DFT results

compound & symmetry & functional & remark & result \\
\hline
trigonal GaLiGe2Si5As2 & P3m1 & Boltzmann equation in r2SCAN+rVV10 & without scattering by electrons & ratio of the lattice thermal conductivity in r2SCAN with dispersion forces at 300 K in the best direction to that in the worst 9.6; lattice thermal conductivity in r2SCAN with dispersion forces at 300 K in the worst direction 2.18 W/(m K); mean lattice thermal conductivity at 300 K by the Boltzmann equation in r2SCAN 14.60 W/(m K) \\
Mg2HgTe3 & Cc & Boltzmann equation in r2SCAN+rVV10 & - & ratio of the lattice thermal conductivity in r2SCAN with dispersion forces at 300 K in the best direction to that in the worst 1.3; lattice thermal conductivity in r2SCAN with dispersion forces at 300 K in the worst direction 1.01 W/(m K); mean width of the phonons, as a share of their frequency, in r2SCAN with dispersion forces at 300 K 2.9 %; mean lattice thermal conductivity at 300 K by the Boltzmann equation in r2SCAN 1.17 W/(m K) \\